Calculated properties

When VHf₂NbC₄ (010) in C2/m (6.3 Å thick film) is calculated with HSE06 (remark: doubtful: it includes the strain energy of another functional's geometry), the surface energy is 3.29 J/m².
When La₂NiAl₄Ge₂ (100) in I4/mmm (4.2 Å thick film) is calculated with PET-OMat-S (machine-learned potential), the surface energy is 1.04 J/m².
When YScAuAg (110) in P4mm (4.9 Å thick film) is calculated with HSE06 (remark: doubtful: it includes the strain energy of another functional's geometry), the surface energy is 1.09 J/m².
We ran PET-MAD-S 1.6 (machine-learned potential) on CuSnBiTe₃ (010) in P2₁/m (8.5 Å thick film) and found that its surface energy is 0.24 J/m².
We ran PBEsol on Ca₃PdZn₈ (100) in C2/m (8.7 Å thick film) and found that its surface energy is 0.93 J/m².
We ran r2SCAN on HfTi₂Si₂ (100) in P4/mbm (3.4 Å thick film) and found that its surface energy is 2.57 J/m².
When the (100) surface of layered perovskite Sr2RuO4 in I4/mmm (3.8 Å film) is calculated with HISS+SOC (remark: doubtful: it includes the strain energy of another functional's geometry), the surface energy is 0.94 J/m².
When the (10-11) surface of VCo6Ge6 in P6/mmm (11.2 Å film) is calculated with PBEsol, the surface energy is 1.80 J/m².
We ran r2SCAN on YB₂C₂ (101) in I4/mcm (8.5 Å thick film) and found that its surface energy is 1.74 J/m².
When the (100) surface of Nb3N in Pnma (8.2 Å film) is calculated with PBEsol, the surface energy is 2.57 J/m².
When CaMg₂AsSb (112̄0) in P3m1 (9.0 Å thick film) is calculated with PBEsol, the surface energy is 0.74 J/m².
We ran PBEsol on Fe₂NiGa (100) in I4/mmm (6.9 Å thick film) and found that its surface energy is 2.33 J/m².
When La₂RuSi (112̄0) in R3m (8.4 Å thick film) is calculated with r2SCAN, the surface energy is 0.96 J/m².
When the (101) surface of Pt5Zn4Ga in P4/mmm (11.2 Å film) is calculated with HISS (remark: doubtful: it includes the strain energy of another functional's geometry), the surface energy is 1.83 J/m².
When In₂AlAs₂Sb (100) in I4̄m2 (6.5 Å thick film) is calculated with PBEsol, the surface energy is 0.59 J/m².
When the (11-20) surface of LaY2ScIn4 in R-3m (13.1 Å film) is calculated with LDA (remark: doubtful: it includes the strain energy of another functional's geometry), the surface energy is 1.07 J/m².
When Zr₂BN (001) in Cmcm (8.0 Å thick film) is calculated with BEEF-vdW (remark: doubtful: it includes the strain energy of another functional's geometry), the surface energy is 2.60 J/m².
We ran r2SCAN on the (010) surface of Ti4Mo3 in Cm (4.7 Å film) and found that its surface energy is 2.46 J/m².
When Ti₃Nb₃Ge₂Si (101̄0) in P6̄2m (17.7 Å thick film) is calculated with HSE12s (remark: doubtful: it includes the strain energy of another functional's geometry), the surface energy is 2.40 J/m².
When HfNi₂As₂ (112̄0) in P3̄m1 (7.9 Å thick film) is calculated with MS1 (remark: doubtful: it includes the strain energy of another functional's geometry), the surface energy is 1.31 J/m².
We ran PBEsol on orthorhombic gadolinium fluoride (100) (9.8 Å thick film) and found that its surface energy is 0.95 J/m².
We ran SevenNet-0 (machine-learned potential) on Ti₂NbGe₂ (100) in P4/mbm (13.6 Å thick film) and found that its surface energy is 2.06 J/m².
When NaAgN₂O₄ (100) in Fdd2 (3.8 Å thick film) is calculated with PET-OMAD-S+D3(BJ) (machine-learned potential), the surface energy is 0.24 J/m².
When Zr₄CrZn₃ (110) in P4/mmm (4.6 Å thick film) is calculated with MACE-MPA-0 (machine-learned potential), the surface energy is 1.52 J/m².
We ran r2SCAN on B₂NP (112̄0) in R3m (5.8 Å thick film) and found that its surface energy is -0.47 J/m².
We ran SevenNet-l3i5 (machine-learned potential) on NbRu₂Fe (110) in P4/mmm (6.6 Å thick film) and found that its surface energy is 1.90 J/m².
When NbCo (010) in Pnma (5.9 Å thick film) is calculated with MACE-MPA-0 (machine-learned potential), the surface energy is 2.25 J/m².
When Ta₄Rh (110) in I4/m (10.1 Å thick film) is calculated with HSE06 (remark: doubtful: it includes the strain energy of another functional's geometry), the surface energy is 3.61 J/m².
We ran r²SCAN+rVV10+SOC on Pb₄CdS₅ (110) in I4 (6.5 Å thick film) (remark: doubtful: it includes the strain energy of another functional's geometry) and found that its surface energy is 0.33 J/m².
We ran MACE-MPA-0 (machine-learned potential) on the (100) surface of Ni7GaP2 in I4/mmm (5.4 Å film) and found that its surface energy is 1.75 J/m².
When the (100) surface of Y2Pd2Au in P4/mbm (14.8 Å film) is calculated with rMS-RPBEl (remark: doubtful: it includes the strain energy of another functional's geometry), the surface energy is 1.14 J/m².
We ran r2SCAN on rubidium ozonide (001) in P2₁/c (3.7 Å thick film) (remark: doubtful: it includes the strain energy of another functional's geometry) and found that its surface energy is 0.16 J/m².